{"formula": "Au2SiS3", "sg": "#9", "xc": "r²SCAN-L", "heat of formation [eV per atom]": -0.31}